First-principles data

Task: estimate the DFT-PBEsol result for a (110) slab of Hf3MoRu2 (t ≈ 11 Å, outermost Ru atoms replaced with Co).
Answer: work function 4.18 eV

Q: What does optB88-vdW give for VW2Si6(110) surface (I4/mmm, #139) (4.5 Å thick film)?
A: The work function is 4.62 eV.

Q: What does mTASK give for La4Ni3O8 (I4/mmm)?
A: The near-Fermi-level density of states (DOS, window half-width ≈ 0.4 eV) is 0.219 states/eV per atom.

Q: What does rVV10 give for a Rh dopant on a Co site (6-fold site) in Sc3Co2In4 (P-6, #174) (1/6 substitution)?
A: The near-Fermi-level density of states (DOS, window half-width ≈ 0.4 eV) is 0.605 states/eV per atom, the DOS spin polarization near EF is -9.93 %, the total magnetic moment per cell is 1.72 μB and the largest local magnetic moment (spin contribution) is 0.702 μB.

Task: estimate the DFT-HSE06 result for TaNb3S10 (P1, #1) (remark: doubtful: it includes the strain energy of another functional's geometry).
Answer: formation energy referenced to the C2/c phases of Ta2S5 and Nb2S5 0.846 meV/atom

Q: What does DFT (LDA) give for a neutral Li interstitial defect in InAl2NP2 (I-4m2, #119) (periodic cell with 30 atoms)?
A: The calculated E_gap (HOMO-LUMO) is 0.000 eV.

Task: estimate the DFT-r2SCAN result for a Sn dopant on an Ir site in Sc6IrTe2 (P31m, #157) (1/6 substitution).
Answer: substitution energy E_sub 0.87 eV

Q: What does DFT-r2SCAN give for a Fe dopant on a Ru site in ruthenium monoboride (Immm, #71) (doped with 12.5% iron)?
A: The near-Fermi-level density of states (DOS, window half-width ≈ 0.4 eV) is 0.341 states/eV per atom.

Q: What does rVV10 give for a two-dimensional structure of PdCuBr6 (C2/m, #12) (1-layer slab)?
A: The CBM depth below vacuum is 6.13 eV.

Q: What does SCAN+rVV10 give for a S dopant on an O site (site 1 of 2) in chromyl fluoride (P21/c, #14) (1/16 substitution) (remark: doubtful: it includes the strain energy of another functional's geometry)?
A: The substitution energy E_sub is 1.99 eV.

Task: estimate the DFT-r2SCAN result for Ti4TaRu(010) surface (C2/m, #12) (8.9 Å thick film).
Answer: surface energy per unit area 2.18 J/m²

Task: estimate the DFT-HSE06 result for a neutral Te antisite on the Cd site (site 3 of 3) in PbCd3Se2Te2 (Pm, #6) (periodic cell with 32 atoms).
Answer: calculated largest energy gap near the Fermi level 1.505 eV and calculated E_gap (HOMO-LUMO) 1.505 eV

Q: What does DFT-r2SCAN give for Ca2Pt3Sn (R-3m)?
A: The near-Fermi-level density of states (DOS, window half-width ≈ 0.4 eV) is 0.423 states/eV per atom.

Task: estimate the DFT (LDA) result for WZnAl2(100) surface (I-4m2, #119) (5.5 Å thick film) (remark: doubtful: it includes the strain energy of another functional's geometry).
Answer: surface energy per unit area 2.53 J/m²

Q: What does vdW-DF3-opt1 give for AgInBi (Immm)?
A: The near-Fermi-level density of states (DOS, window half-width ≈ 0.2 eV) is 0.429 states/eV per atom.

Q: What does DFT (LDA) give for TaWSe4 (P-6m2)?
A: The near-Fermi-level density of states (DOS, window half-width ≈ 0.4 eV) is 0.378 states/eV per atom.

Q: What does DFT-PBEsol give for a neutral Ir antisite on the Cr site in Ti2CrIr (P4/mmm, #123) (periodic cell with 32 atoms)?
A: The near-Fermi-level density of states (DOS, window half-width ≈ 0.4 eV) is 0.689 states/eV per atom, the DOS spin polarization near EF is -10.16 %, the total magnetic moment per cell is 1.479 μB and the largest local magnetic moment (spin contribution) is 0.288 μB.

Q: What does DFT-r2SCAN give for La2CrNiO6 (R-3)?
A: The ΔEf is -2.86 eV atom⁻¹.

Q: What does DFT-HSE06 give for a Si dopant on an Al site (site 2 of 2) in Ga2Al2As3Sb (P3m1, #156) (1/8 substitution)?
A: The substitution energy E_sub is 2.06 eV.

Task: estimate the OFR2 result for IrAlO4 (Cmmm, #65).
Answer: near-Fermi-level density of states (DOS, window half-width ≈ 0.4 eV) 0.457 states/eV per atom

Task: estimate the MS1 result for famatinite Cu3SbS4.
Answer: near-Fermi-level density of states (DOS, window half-width ≈ 0.4 eV) 0.233 states/eV per atom

Task: estimate the PET-OMAD-S (machine-learned potential) result for Mg2PdSn2(001) surface (I41/amd, #141) (19.6 Å thick film).
Answer: surface energy per unit area 0.69 J/m²

Q: What does optB86b-vdW give for NbW3(110) surface (Fm-3m, #225) (9.0 Å thick film) (remark: doubtful: it includes the strain energy of another functional's geometry)?
A: The surface energy per unit area is 3.39 J/m².

Task: estimate the DFT-PBEsol result for Mn2Hg5(100) surface (P4/mbm, #127) (9.7 Å thick film).
Answer: work function 4.26 eV